Simulation summary

PBEsol ΔSCF on r2SCAN geometries predicts that a vacancy–Sr defect pair (V_O–Sr_Zr) in m-ZrO2 (charge -2, on the O site with 3 Zr at 2.05 to 2.16 Å, atom: Sr with 6 O at 2.30 to 2.56 Å, part of the defect) (remark: such values missed their lab check, which had only other elements) has a Sr 3d XPS chemical shift vs. Sr on the Zr site (q = -2) of 0.16 eV.
PBEsol ΔSCF on r2SCAN geometries predicts that a vacancy–Sr defect pair (V_O–Sr_La) in hexagonal La2O3 in P-3m1 (charge +1, on the O site with 4 La at 2.37 to 2.45 Å, atom: Sr with 6 O at 2.44 to 2.68 Å, part of the defect) (remark: such values missed their lab check, which had only other elements) has a Sr 3d XPS chemical shift vs. Sr on the La site (q = -1) of 0.20 eV.
HSE06 ΔSCF on r2SCAN geometries predicts that Sr on La's site next to a vacancy of O in rhombohedral LaAlO3 in R-3c (charge +1, atom: Sr with 11 O at 2.58 to 2.79 Å and 3 Al at 3.20 to 3.26 Å, part of the defect) (remark: such values missed their lab check, which had only other elements) has a Sr 3d XPS chemical shift vs. Sr on the La site (q = -1) of 0.41 eV.